Calculated properties

orthorhombic Hf1 O2 (#29), Ta<sub>Hf</sub>–H<sub>i</sub>, q = -1, point group C1 by HSE06 at r2SCAN's lattice → length of the defect's H-Ta bond 1.812 Å